{"compound": "Hf5Ru4Zn intermetallic", "space_group": "P4/mmm", "method": "GGA-PBEsol", "compression modulus [GPa]": 189}
{"compound": "FePtPd6Ni8 intermetallic", "space_group": "Cmmm", "method": "EAM (force field)", "compression modulus [GPa]": 159}
{"compound": "strontium indium aluminum sulfide SrInAlS4", "space_group": "P4/nbm", "method": "HSE", "compression modulus [GPa]": 35}
{"compound": "Rb2TeSeS4", "space_group": "P1", "method": "r²SCAN", "compression modulus [GPa]": 17}
{"compound": "Cd8SeS3Te4", "space_group": "Pm", "method": "MACE-MPA-0 (machine-learned potential)", "compression modulus [GPa]": 39}
{"compound": "rubidium thallium indium chloride RbTlIn2Cl4", "space_group": "P2/m", "method": "optB88-vdW", "compression modulus [GPa]": 21}
{"compound": "Nb4SnC2P", "space_group": "P-6m2", "method": "SevenNet-l3i5 (machine-learned potential)", "compression modulus [GPa]": 170}
{"compound": "scandium nickel arsenide Sc2NiAs", "space_group": "Amm2", "method": "MACE-MPA-0 (machine-learned potential)", "compression modulus [GPa]": 100}